Within r²SCAN, InGaS2 (indium gallium sulfide) (I4/mcm) is found to have a mean phonon frequency of 185 cm-1, a Debye temperature of the mean phonon frequency of 356 K, a widest phonon gap of 71 cm-1, a zero point energy of 34.5 meV/atom and an isochoric specific heat at 298 K of 0.368 J/(g K). LaInWO6 (lanthanum indium tungsten oxide) (P-31c) was studied in r²SCAN, where its electron Frohlich coupling equals 2.96, its electron polaron binding equals 188 meV, its electron polaron mass equals 1.6 m_e, its hole Frohlich coupling equals 5.48, its hole polaron binding equals 371 meV and its mean longitudinal polar phonon equals 62 meV. Within r²SCAN, BaSr2CuF8 (barium strontium copper fluoride) (P-1) (at 300 K) is found to have a frequency below which heat is carried in 100 nm grains (50%) of 50 cm-1 and a frequency below which heat is carried in 100 nm grains (90%) of 196 cm-1. Within r²SCAN, CaCuO2 (calcium copper oxide) (P4/mmm) (at 600 K) is found to have a frequency below which heat is carried (50%) of 140 cm-1 and a frequency below which heat is carried (90%) of 315 cm-1. Electrons in Cd2SnGeAs4 (I-4) was studied in HSE06 + SOC, where its Seebeck coefficient at 900 K (doping 1e+18 per cm³) equals -198 μV/K and its Seebeck coefficient at 900 K (doping 1e+19 per cm³) equals -104 μV/K. Within HSE06 + SOC, holes in Sr6YAlB6O18 (R-3) (remark: The holes are so heavy that they may hop rather than move in bands, which the calculation assumes) is found to have a Seebeck coefficient at 900 K (doping 1e+18 per cm³) of 870 μV/K, a Seebeck coefficient at 900 K (doping 1e+19 per cm³) of 672 μV/K, a Seebeck coefficient at 900 K (doping 1e+20 per cm³) of 473 μV/K and a Seebeck coefficient at 900 K (doping 1e+21 per cm³) of 274 μV/K. Within r²SCAN, Sr5Cr2N6 (strontium chromium nitride) (C2/c) (at 300 K) is found to have a median free path (heat carriers) of 5.0 nm, a median speed (heat carriers) of 1.8 km/s and a median lifetime (heat carriers) of 3.3 ps. Within r²SCAN, AgF3 (silver fluoride) (Pnma) (at 300 K) is found to have a median free path (heat carriers) of 4.9 nm, a median speed (heat carriers) of 2.5 km/s and a median lifetime (heat carriers) of 2.1 ps. Within r2SCAN+U, Sr3TiVO7 (strontium titanium vanadium oxide) (I4mm) is found to have an energy above hull of 4 meV/atom and a density of 5.13 g/cm³. Holes in Cu2Ba3Rb2Sb2S10 (C2/m) was studied in r2SCAN + SOC (remark: The undoped crystal's own electrons and holes change the coefficient by 10 μV/K or more up to 10¹⁸ per cm³ at 900 K, and the second set's often at heavier doping and lower temperature too. Those values hang on the gap, and on giving electrons and holes the same relaxation time. r2SCAN usually makes a gap too narrow. HSE06 gives these bands a gap of 2.30 eV), where its Seebeck coefficient at 300 K (doping 1e+18 per cm³) equals 666 μV/K, its Seebeck coefficient at 300 K (doping 1e+19 per cm³) equals 468 μV/K, its Seebeck coefficient at 300 K (doping 1e+20 per cm³) equals 269 μV/K and its Seebeck coefficient at 300 K (doping 1e+21 per cm³) equals 74 μV/K. Co2SiP4O14 (C2/c) was studied in r2SCAN+U and HSE06, where its electronic permittivity equals 2.63, its ionic permittivity equals 3.44, its refractive index equals 1.62, its birefringence equals 0.021, its reflectance below the gap equals 0.056 and its electronic polarisability equals 21.1 Å³ per formula unit. Within r²SCAN, LuCu2O4 (lutetium copper oxide) (C2/c) is found to have a rms displacement along one axis at 298 K (Lu) of 0.062 Å, a rms displacement along one axis at 298 K (Cu) of 0.064 Å and a rms displacement along one axis at 298 K (O) of 0.073 Å.